DFT results

| formula | space group | system | method | remark | calculated Eg^dir [eV] | expt. |
|---|---|---|---|---|---|---|
| MoCrO5S | Pm | 2D sheet, 2 monolayers | PBE+D3(BJ) | doubtful | 0.676 | - |
| rutile hafnia | - | (001)-oriented surface, 14.6 Å thick film | HSE06@PBE | - | 5.189 | bulk HfO2 (phase not stated): smallest direct gap 5.9 eV |